At the DFT (r2SCAN) level, Ag diffusion in bulk Ir (remark: this method missed its lab check) shows an activation energy for migration of the Ag–vacancy pair on Ir sites of 2.58 eV.